According to EV93, Au substituting for Sn in CaSnO3 [R-3] (25% Au) has a total magnetization of the cell of 0.997 Bohr magnetons and a largest single-site spin moment (m_max) of 0.351 Bohr magnetons.
At the revTPSS level, a neutral phosphorus-site vacancy (site 2 of 4) in Al3As2Ga3P4 [Cm] (calculated in a cell of 36 atoms) (remark: doubtful) shows a total magnetization of the cell of 0.184 Bohr magnetons and a largest single-site spin moment (m_max) of 0.010 Bohr magnetons.
At the LDA+U level, nickel on the lithium site in ilmenite LiNbO3 (substitution level 1/8) shows a total magnetization of the cell of 1 Bohr magnetons and a largest single-site spin moment (m_max) of 1.516 Bohr magnetons.
According to r²SCAN+D3(BJ), tellurium on the bromine site in Br2Cl2Cs2Pt [Pmm2] (substitution level 1/8) has a total magnetization of the cell of 1 Bohr magnetons and a largest single-site spin moment (m_max) of 0.338 Bohr magnetons.
At the SCAN+rVV10 level, a neutral Cd vacancy (site 4 of 5) in Cd5Zn3Se2Te6 [R3m] (48-atom cell) (remark: doubtful: the moment doesn't fit the electron count, so bands are partly filled on this k-mesh) shows a total magnetization of the cell of 0.792 Bohr magnetons and a largest single-site spin moment (m_max) of 0.109 Bohr magnetons.
According to OFR2, Sn substituting for Se in zinc-blende HgSe [F-43m] (25% Sn) (remark: doubtful) has a total magnetization of the cell of 0.464 Bohr magnetons and a largest single-site spin moment (m_max) of 0.097 Bohr magnetons.
At the r2SCAN level, iron on the nickel site in wolframite NiO4W (substitution level 1/4) shows a total magnetization of the cell of 10 Bohr magnetons and a largest single-site spin moment (m_max) of 3.691 Bohr magnetons.
At the LDA level, bismuth on the tellurium site (site 2 of 2) in ordered Mg0.5Cd0.5S0.25Te0.75 [C2] (substitution level 1/12) shows a total magnetization of the cell of 1 Bohr magnetons and a largest single-site spin moment (m_max) of 0.654 Bohr magnetons.
At the PBEsol+U level, a neutral Br vacancy (next to 1 Cd and 2 V) in a sheet of V2CdBr6 (27-atom cell) (remark: not the ground state) shows a total magnetization of the cell of 17 Bohr magnetons and a largest single-site spin moment (m_max) of 2.699 Bohr magnetons.
At the MS1 level, a neutral Cs vacancy in CsKSiH6 [F-43m] (72-atom cell) (remark: doubtful) shows a total magnetization of the cell of 0.242 Bohr magnetons and a largest single-site spin moment (m_max) of 0.005 Bohr magnetons.
According to rVV10, bismuth on the selenium site (site 3 of 6) in ordered In0.625Ga0.375Te0.25Se0.75 [P1] (substitution level 1/12) (remark: doubtful) has a total magnetization of the cell of 0.183 Bohr magnetons and a largest single-site spin moment (m_max) of 0.033 Bohr magnetons.
At the PBEsol level, mercury on the aluminum site (site 1 of 2) in Al4GaN2P3 [I-4m2] (substitution level 1/20) (remark: doubtful) shows a total magnetization of the cell of 0.352 Bohr magnetons and a largest single-site spin moment (m_max) of 0.032 Bohr magnetons.